Calculated properties

Q: What does r²SCAN+rVV10 give for cubic La2Hf2O7(110) on fcc Pd(110) (remark: an idealized interface; this method failed its lab check)?
A: The inverse interface capacitance with frozen ions is 4.0 m²/F and the added equivalent oxide thickness with frozen ions is 1.4 Å.

Task: estimate the r²SCAN+rVV10 with HSE06 band edges result for the orthorhombic FeB(110)/orthorhombic Sr3As4(110) contact (remark: this method failed a lab check: a barrier's change between two metals on one substrate).
Answer: electron barrier 0.42 eV and hole barrier 0.71 eV

Task: estimate the r²SCAN with HSE06 band edges result for the SiO2/W interface (remark: a learned potential made the glass; doubtful).
Answer: hole barrier 4.997 eV

Q: What does r²SCAN+rVV10 give for the TiAl(101)/N-terminated antiperovskite-structured Ti3AlN(111) interface?
A: The work of separation is 3.77 J/m², the work of adhesion (at most twice the metal's surface energy) is 3.77 J/m², the contact angle is 33 degrees and the spacing is 1.18 Å.

Task: estimate the HSE06 + SOC result for the InP/In0.5Al0.5As0.9375P0.0625 heterojunction grown on InP(001).
Answer: electron barrier from the first layer into the second 0.247 eV, hole barrier from the first layer into the second -0.160 eV, calculated first layer's gap 1.384 eV and calculated second layer's gap 1.471 eV

Q: What does r²SCAN give for the Sm0.6Y0.4O1.5/GaN heterojunction (remark: a learned potential made the glass)?
A: The insulator density is 6.279 g/cm³ and the insulator's optical permittivity is 3.948.

Q: What does r²SCAN+rVV10 with HSE06 band edges give for the hexagonal Ti(0001)/scheelite-type HfGeO4(001) contact (remark: this method failed a lab check: a barrier's change between two metals on one substrate)?
A: The electron barrier is 1.73 eV and the hole barrier is 4.52 eV.

Task: estimate the r²SCAN+rVV10 with dielectric-dependent hybrid r²SCAN band edges result for cubic CdSe(100) on a cubic CdS(100) substrate, lattice match 2.
Answer: valence offset (film less substrate) 0.63 eV

Task: estimate the r²SCAN+rVV10 result for cubic Mo3Ga(100) on β-Mn-type Mo3Al2C(100).
Answer: work of separation 4.81 J/m², shortest distance across 2.19 Å and contact potential -0.24 eV

Q: What does HSE06 with r²SCAN's spin-orbit shift give for the MoSeTe/W0.5Mo0.5S2 vdW heterojunction?
A: The calculated lower sheet's gap is 2.051 eV and the calculated upper sheet's gap is 1.592 eV.

Q: What does r²SCAN+rVV10 give for I4/mmm WSi2(101) on R3m MoS2(0001)?
A: The shortest distance across is 2.74 Å and the interface dipole is 0.00 eV.

Q: What does r²SCAN+rVV10 give for hexagonal Re(0001) on tetragonal Ba2OTe(001)?
A: The shortest distance across is 2.91 Å and the interface dipole is 2.91 eV.

Task: estimate the HSE06 + SOC result for the In0.0625Al0.4375Ga0.5As0.6875Sb0.3125/Al0.5625In0.4375As heterojunction grown on InP(110).
Answer: electron barrier from the first layer into the second -0.131 eV, hole barrier from the first layer into the second 0.419 eV, calculated first layer's gap 1.210 eV and calculated second layer's gap 1.497 eV

Q: What does r²SCAN with HSE06 band edges give for GaP(110) contacted by YSi (remark: this method failed a lab check: a barrier's change between two contacts on one III–V crystal; this method failed a lab check: a barrier's change between two nitrides or other such compounds on Si or Ge)?
A: The electron barrier is 1.20 eV and the hole barrier is 1.03 eV.

Q: What does r²SCAN give for the Sm0.9Nb0.1O1.16N0.29/GaN heterojunction (remark: a learned potential made the glass)?
A: The insulator density is 6.760 g/cm³ and the insulator's optical permittivity is 4.467.

Q: What does r²SCAN give for In2AsP(001) contacted by MoSi2?
A: The interface energy is 1.56 J/m².